Computed values

* As1 In3 N1 P1 [P3m1, trigonal], under uniaxial strain of +1.5% in the [0001] direction, other dimensions fixed: GGA-PBE average nearest-neighbor distance ⟨d_NN⟩ 2.407 Å, smallest first-neighbour distance of nitrogen 2.185 Å, longest center-to-vertex distance in the N coordination polyhedron 2.404 Å
* orthorhombic nickel monogermanide, +1.5% [001]/[100] shear strain: GGA-PBEsol average nearest-neighbor distance ⟨d_NN⟩ 2.324 Å, smallest first-neighbour distance of germanium 2.312 Å, longest center-to-vertex distance in the Ge coordination polyhedron 2.503 Å
* cubic lanthanum scandium oxide, cell parameters taken from LaTiO3: GGA-PBE average nearest-neighbor distance ⟨d_NN⟩ 2.141 Å, average nearest-neighbor distance at the 6-coordinate Sc site 1.978 Å
* O4 Ti1 W1 [Cmmm, orthorhombic], +1.2% [100]/[010] shear strain: GGA-PBE average nearest-neighbor distance ⟨d_NN⟩ 1.991 Å, smallest first-neighbour distance of oxygen 1.969 Å, longest center-to-vertex distance in the O coordination polyhedron 2.030 Å
* S3 Se3 Ta1 W2, isolated sheet: GGA-PBEsol average nearest-neighbor distance ⟨d_NN⟩ 2.444 Å, thickness between the outermost atoms 3.464 Å, unit-cell parameter a 3.273 Å, lattice parameter b 16.96 Å, average nearest-neighbor distance at the 6-coordinate Ta site 2.503 Å
* Mo1 Nb3 W2 [P3m1, trigonal], under uniaxial strain of +1.6% in the [11-20] direction, other dimensions fixed: GGA-PBE average nearest-neighbor distance ⟨d_NN⟩ 2.786 Å, smallest first-neighbour distance of tungsten 2.782 Å, longest center-to-vertex distance in the W coordination polyhedron 2.831 Å
* Co1 Ni2 Si6 [I4/mmm, tetragonal], (110) biaxial strain, ε_∥ = +1%, ε_⊥ = 0: GGA-PBE average nearest-neighbor distance ⟨d_NN⟩ 2.339 Å, smallest first-neighbour distance of nickel 2.345 Å, longest center-to-vertex distance in the Ni coordination polyhedron 2.380 Å
* Al2 Ni1 Ru1 [P4/mmm, tetragonal], under uniaxial strain of -1.5% in the [100] direction, other dimensions fixed: GGA-PBEsol average nearest-neighbor distance ⟨d_NN⟩ 2.520 Å, smallest first-neighbour distance of nickel 2.517 Å, longest center-to-vertex distance in the Ni coordination polyhedron 2.971 Å
* WMoZn12 [R-3m], -4.5% biaxial strain in the (0001) plane, other dimensions held: GGA-PBE average nearest-neighbor distance ⟨d_NN⟩ 2.596 Å, smallest first-neighbour distance of molybdenum 2.598 Å, longest center-to-vertex distance in the Mo coordination polyhedron 2.678 Å
* Ag3 In3 P2 [Pmmm, orthorhombic], cell parameters taken from Na3Ag3P2: GGA-PBEsol average nearest-neighbor distance ⟨d_NN⟩ 2.591 Å, average first-shell bond length around the In site 2.720 Å
* ordered Ga0.5Al0.5As0.5Sb0.5 [P3m1, trigonal], +1.8% [1-100]/[0001] shear strain: GGA-PBEsol average nearest-neighbor distance ⟨d_NN⟩ 2.519 Å, smallest first-neighbour distance of antimony 2.604 Å, longest center-to-vertex distance in the Sb coordination polyhedron 2.646 Å
* LaAlO3 [Imma], +1.12% shear strain between [100] and [010]: GGA-PBEsol average nearest-neighbor distance ⟨d_NN⟩ 2.011 Å, smallest first-neighbour distance of oxygen 1.898 Å, longest center-to-vertex distance in the O coordination polyhedron 1.902 Å
* Al1 La1 O8 Ta2 [C2, monoclinic], (100) biaxial strain, ε_∥ = +2%, ε_⊥ = 0: GGA-PBE average nearest-neighbor distance ⟨d_NN⟩ 1.946 Å, smallest first-neighbour distance of tantalum 1.932 Å, longest center-to-vertex distance in the Ta coordination polyhedron 2.086 Å
* ordered LiTa0.5Nb0.5O3 [R3, rhombohedral], (0001) biaxial strain, ε_∥ = +2%, ε_⊥ = 0: GGA-PBEsol average nearest-neighbor distance ⟨d_NN⟩ 1.951 Å, smallest first-neighbour distance of lithium 2.113 Å, longest center-to-vertex distance in the Li coordination polyhedron 2.303 Å
* Se1 Te1 W1, isolated sheet, cell parameters taken from TiSeTe: GGA-PBE average nearest-neighbor distance ⟨d_NN⟩ 2.644 Å, thickness between the outermost atoms 3.510 Å, average nearest-neighbor distance at the 6-coordinate W site 2.685 Å
* C6 Si5 Sn1 [Cm, monoclinic], under uniaxial strain of +1.5% in the [001] direction, other dimensions fixed: GGA-PBE average nearest-neighbor distance ⟨d_NN⟩ 1.916 Å, smallest first-neighbour distance of carbon 1.843 Å, longest center-to-vertex distance in the C coordination polyhedron 2.166 Å
* ordered ZrTe1.5Se0.5, isolated sheet: GGA-PBE average nearest-neighbor distance ⟨d_NN⟩ 2.800 Å, thickness between the outermost atoms 3.656 Å, unit-cell parameter a 3.917 Å, lattice parameter b 6.800 Å, average nearest-neighbor distance at the 6-coordinate Zr site 2.859 Å
* Ge1 Pt2 [P63/mmc, hexagonal], cell parameters taken from Co2Ge: GGA-PBEsol average nearest-neighbor distance ⟨d_NN⟩ 2.341 Å, average first-shell bond length around the Pt site 2.534 Å
* Ga4 N3 P1 [P-43m, cubic], cell parameters taken from Al4N3P: r²SCAN average nearest-neighbor distance ⟨d_NN⟩ 1.994 Å, average nearest-neighbor distance at the 4-coordinate Ga site 2.020 Å
* In2 La1 Pd1 [Cmmm, orthorhombic], cell parameters taken from LaNiIn2: GGA-PBEsol average nearest-neighbor distance ⟨d_NN⟩ 2.762 Å, average nearest-neighbor distance at the 6-coordinate Pd site 2.661 Å
* trigonal tellurium [P3221, trigonal], under uniaxial strain of +1.6% in the [11-20] direction, other dimensions fixed: GGA-PBEsol average nearest-neighbor distance ⟨d_NN⟩ 2.898 Å, smallest first-neighbour distance of tellurium 2.898 Å, longest center-to-vertex distance in the Te coordination polyhedron 2.900 Å
* Cr1 W4 [R-3m, rhombohedral], (11-20) biaxial strain, ε_∥ = -3%, ε_⊥ = 0: GGA-PBE average nearest-neighbor distance ⟨d_NN⟩ 2.612 Å, smallest first-neighbour distance of chromium 2.609 Å, longest center-to-vertex distance in the Cr coordination polyhedron 2.680 Å
* B1 N2 Sc1 [P3m1, trigonal], cell parameters taken from AlBN2: r²SCAN average nearest-neighbor distance ⟨d_NN⟩ 1.644 Å, average nearest-neighbor distance at the 4-coordinate Sc site 1.877 Å
* ordered Ge0.9Si0.1 [R3m, rhombohedral], (0001) biaxial strain, ε_∥ = -3.6%, ε_⊥ = 0: GGA-PBEsol average nearest-neighbor distance ⟨d_NN⟩ 2.378 Å, smallest first-neighbour distance of silicon 2.361 Å, longest center-to-vertex distance in the Si coordination polyhedron 2.369 Å